Calculated properties

MgTi2Pd9 (P4/mmm), neutral Ti vacancy defect (Vac_Ti), 48-atom supercell / hybrid DFT (HSE06) / average DOS within approximately ±0.4 eV of the Fermi level 0.528 states/eV per atom
MgNiZn11 (P-1) / hybrid DFT (HSE06) (remark: doubtful: the k-mesh, or the interpolation on it, may be too coarse) / average DOS within approximately ±0.4 eV of the Fermi level 0.240 states/eV per atom
Fe5Ga(100) surface (C2/m), 13.8 Å thick film / hybrid DFT (HSE06) / calculated Eg 0.00 eV
ZrNbCN (Pmm2), neutral Zr vacancy defect (Vac_Zr) (next to 2 C and 4 N), pure-element reservoirs, 32-atom supercell / MS1 (remark: doubtful: it includes the strain energy of another functional's geometry) / defect formation energy 3.89 eV
Cd4ZnS4Se(010) surface (Imm2), 8.1 Å thick film / DFT (LDA) / ionisation energy 5.92 eV
TiPt2Al (P4/mmm) / SCAN+rVV10 / average DOS within approximately ±0.4 eV of the Fermi level 0.698 states/eV per atom
V5Pd7 (C2/m), (100) surface, 12.2 Å film / optB88-vdW / WF 4.52 eV
HfTiSnS6 (P3m1), neutral Hf vacancy, 36-atom cell, from the pure elements / DFT (PBEsol) (remark: doubtful: it includes the strain energy of another functional's geometry) / defect formation energy 9.17 eV
UPTe(100) surface (I4/mmm), 4.0 Å thick film / DFT (PBEsol) / WF 4.50 eV
wolframite-type InTaO4, Pt at the Ta position (Pt_Ta), 12.5% Pt substitution / DFT (r2SCAN) / total spin moment per cell 1 μB / maximum local spin moment 0.326 μB
GaAl7P8 (P-42m), Si substituting for Al (site 2 of 4), 1 in 14 / PBEsol+D3(BJ) (remark: doubtful: it includes the strain energy of another functional's geometry) / substitution energy E_sub 1.34 eV
GaAlNP(11-20) surface (P3m1), 5.2 Å thick film / DFT (PBEsol) / surface energy per unit area 0.73 J/m2
Rb2MgCdF6 (P4/mmm), neutral Rb vacancy defect (Vac_Rb), 40-atom supercell / hybrid DFT (HSE06) / calculated largest energy gap near the Fermi level 6.387 eV / calculated HOMO-LUMO gap 0.000 eV / maximum local spin moment 0.113 μB
Hf2CrRh(110) surface (P4/mmm), 9.0 Å thick film / DFT (r2SCAN) / surface energy per unit area 1.89 J/m2
ZrRuAu2 (P4/mmm), neutral N interstitial, 32-atom cell, from the pure elements / DFT (r2SCAN) / defect formation energy 1.02 eV
Sc3TlB (R-3m), C substituting for B, 1 in 7 / r2SCAN+D3(BJ) / substitution energy E_sub -1.69 eV
LaAg2Al3 (P6/mmm), neutral Al interstitial, 36-atom cell / DFT (PBEsol) / average DOS within approximately ±0.4 eV of the Fermi level 0.360 states/eV per atom
Au3In4Sb2 (P3m1), neutral interstitial In (In_i), pure-element reservoirs, 36-atom supercell / hybrid DFT (HSE06) (remark: doubtful: it includes the strain energy of another functional's geometry) / defect formation energy 1.59 eV
Cs2K2ZnSb2 (R-3m) / hybrid DFT (HSE06) / me* 0.25 m₀
La4Bi2AsN2 (C2/m) / optPBE-vdW / average DOS within approximately ±0.4 eV of the Fermi level 0.343 states/eV per atom
A15 Nb3Au / r2SCAN+SOC / average DOS within approximately ±0.4 eV of the Fermi level 1.139 states/eV per atom
Y3IrPd2Al3 (P31m), neutral Al antisite on the Y site (Al_Y), pure-element reservoirs, 27-atom supercell / DFT (PBEsol) / defect formation energy 0.97 eV
InAl3P2Sb2 (R3m), (11-20) surface, 10.5 Å film / vdW-DF2 (remark: doubtful: it includes the strain energy of another functional's geometry) / surface energy per unit area 0.51 J/m2
AlAsSiS, sheet / GAM (remark: doubtful) / ionisation energy 5.67 eV